Calculated properties

When the point defect V_Ta^{0} (next to 3 C and 3 N) in NbTaCN (space group P3m1) (48-atom supercell, referenced to the pure elements) is calculated with DFT-r2SCAN, the defect formation energy is 3.42 eV.
When the point defect V_Ti^{0} in Al4Pt2TaTi (space group Pmm2) (32-atom supercell, referenced to the pure elements) is calculated with r²SCAN+D3(BJ)-ATM (remark: doubtful: it includes the strain energy of another functional's geometry), the defect formation energy is 1.54 eV.
We ran rev-vdW-DF2 on the point defect S_Se^{0} (site 5 of 5) in Sn4Ge4SSe7 (space group Pm) (32-atom supercell, referenced to the pure elements) (remark: doubtful: it includes the strain energy of another functional's geometry) and found that its defect formation energy is -0.22 eV.
We ran DFT-PBEsol on the point defect V_Al^{0} (next to 6 Al, 2 Cu and 2 Pt) in Al10Cu2Pt3 (space group I4/mmm) (30-atom supercell, referenced to the pure elements) and found that its defect formation energy is 2.37 eV.
We ran DFT-PBEsol on the point defect V_Sb^{0} in SnNi2Sb (space group P-6m2) (32-atom supercell, referenced to the pure elements) and found that its defect formation energy is 2.95 eV.
We ran MACE-MPA-0 (machine-learned potential) on the point defect P_Ru^{0} in RuTaP (space group Pnma) (24-atom supercell, referenced to the pure elements) and found that its defect formation energy is 2.33 eV.
We ran DFT-r2SCAN on the point defect V_Sc^{0} in Pd2TiSc (space group P4/mmm) (32-atom supercell, referenced to the pure elements) and found that its defect formation energy is 1.53 eV.
When the point defect V_Te^{0} (site 1 of 5) in Zn4Hg2SeTe5 (space group P3m1) (36-atom supercell, referenced to the pure elements) is calculated with DFT-PBEsol, the defect formation energy is 2.85 eV.